Calculated properties

Compound & Symmetry & Case & Method & Remark & Result \\
\hline
α-Al2O3 & - & zirconium substitutional on aluminum paired with a germanium substitutional on aluminum, charge +1, spin 1/2, about C3 symmetry, nucleus: Ge with 3 O at 1.82 Å, part of the defect and with the most spin & PBEsol on HSE06 geometries & this charge is never the stable one & CQ(⁷³Ge) 11.1 MHz; N↑ − N↓ in the atom's Voronoi cell 0.340 electrons \\
wurtzite GaN & P63mc & Ge on Ga's site next to a vacancy of N, charge +1, spin 1/2, about C3v symmetry, nucleus: Ge with 3 N at 1.92 Å, part of the defect and with the most spin & DD-PBE0 on HSE06 geometries & - & CQ(⁷³Ge) 20.9 MHz; N↑ − N↓ in the atom's Voronoi cell 0.296 electrons \\
rutile GeO2 & P42/mnm & N on O's site next to N on O's site, charge -1, spin 1/2, about C1 symmetry, nucleus: Ge with 5 O at 1.87 to 1.93 Å and 1 N at 1.90 Å, 1.9 Å from the atom with the most spin & r²SCAN on HSE06 geometries & - & CQ(⁷³Ge) 33.0 MHz; N↑ − N↓ in the atom's Voronoi cell -0.007 electrons \\
AlN & - & germanium substitutional on aluminum paired with a calcium substitutional on aluminum, charge -1, spin 1/2, about C1 symmetry, nucleus: Ge with 4 N at 1.88 to 2.01 Å, part of the defect and with the most spin & PBEsol on HSE06 geometries & this charge is never the stable one & CQ(⁷³Ge) 38.1 MHz; N↑ − N↓ in the atom's Voronoi cell 0.246 electrons \\
diamond (C) & - & substitutional oxygen atom paired with a substitutional germanium atom, charge +1, spin 1/2, about Cs symmetry, nucleus: Ge with 1 O at 1.77 Å and 3 C at 1.77 to 1.78 Å, part of the defect, 2.73 Å from the atom with the most spin & r²SCAN on HSE06 geometries & - & CQ(⁷³Ge) -154 MHz; N↑ − N↓ in the atom's Voronoi cell 0.008 electrons \\
hexagonal La2O3 & P-3m1 & Ge on La's site next to Ge on La's site, charge -1, spin 1/2, about C1 symmetry, nucleus: Ge with 3 O at 1.78 to 1.82 Å, part of the defect and with the most spin & HSE06 & this charge is never the stable one & CQ(⁷³Ge) 16.3 MHz; quadrupole asymmetry parameter 0.29; N↑ − N↓ in the atom's Voronoi cell 0.507 electrons; site-projected net spin of s character (PAW sphere) 0.146 electrons; Np↑ − Np↓ in the atom's PAW sphere 0.160 electrons; d contribution to the site's PAW-sphere spin magnetisation 0.011 electrons \\
beta-Si3N4 & - & magnesium substitutional on silicon paired with a germanium substitutional on silicon, charge -1, spin 1/2, about Cs symmetry, nucleus: Ge with 4 N at 1.81 to 1.82 Å, part of the defect, 1.82 Å from the atom with the most spin & DD-PBE0 on HSE06 geometries & - & CQ(⁷³Ge) -11.7 MHz; N↑ − N↓ in the atom's Voronoi cell -0.002 electrons \\